- wurtzite Al0.75Sc0.25N with Zr on 6.25% of the cation sites and compensating vacancies on 2.08% of the cation sites, stress-free, one quasi-random Al32Sc12Zr3N48 cell: r2SCAN+rVV10 crystal density 3.545 g/cm^3, effective polar-mode frequency perpendicular to the c-axis 607 cm⁻¹, effective polar optical phonon frequency parallel to the c axis 447 cm⁻¹
- amorphous form of Ga2O3, Ga atom (bonded to 4 O; 3.80 Å from the defect) at interstitial H (charge -1; as H on metal; nearest metals Ga at 1.7 Å, Ga at 1.8 Å, Ga at 2.6 Å, Ga at 3.2 Å and Ga at 3.4 Å): LAK on r2SCAN geometries (remark: such values missed their lab check; a learned potential made the glass; usually not the lowest form at this charge) ⁷¹Ga quadrupole coupling constant (C_Q) -20.1 MHz